{"compound": "gas-phase formation of TiBr3Cl and HBr from TiBr4 and HCl by protonolysis", "method": "r²SCAN-D4//ωB97X-D3(BJ)", "remark": "the same calculation in ωB97M-V missed its lab check on transition metals' reaction enthalpies", "enthalpy change from reactants to products at 298 K [kJ/mol]": -0.2}
{"compound": "Cl-segregated Cu(111)/Ti(0001) coincidence interface", "system": "Γ = 1/0.66 atoms/nm², 4:3 interface supercell, twisted by 30°, Ti lattice strained -0.6% and -0.6%", "method": "r²SCAN", "remark": "not checked against measurements; an idealized interface, with no sites tried inside the Ti; a lower, rearranged form isn't counted; the conductor would break within itself first", "solute energy on the Ti cleavage surface minus that on a substitutional site in bulk Cu (negative means segregation) [eV]": -5.42}